| compound | space group | system | method | remark | result |
|---|---|---|---|---|---|
| Cd6S5O | R3 | - | optB88-vdW | - | directionally averaged hole effective mass (harmonic mean) 0.279 m_e |
| MgTl2SiSe4 | I-42m | - | TASK | - | directionally averaged hole effective mass (harmonic mean) 0.703 m_e |
| NiC4N2H8O4 | C2/m | 2D sheet, 1 ML | r2SCAN+rVV10 | doubtful | directionally averaged hole effective mass (harmonic mean) 1.106 m_e |
| Sn2S3Se | Cm | - | r2SCAN | doubtful | directionally averaged hole effective mass (harmonic mean) 0.598 m_e |
| CaMgZn2Se4 | Amm2 | - | HSE06 | doubtful | directionally averaged hole effective mass (harmonic mean) 0.669 m_e |
| Rh2BiPS2 | P21 | - | mBJ | - | directionally averaged hole effective mass (harmonic mean) 0.535 m_e |
| CsRb2Ag3AsP | R3m | - | TM | - | directionally averaged hole effective mass (harmonic mean) 0.555 m_e; ΔH_mix relative to CsRb2Ag3As2 (R-3m) and CsRb2Ag3P2 (R-3m) 0.938 meV per atom |
| Zr3MoN6 | Cmc2_1 | - | PBEsol | doubtful | directionally averaged hole effective mass (harmonic mean) 1.764 m_e |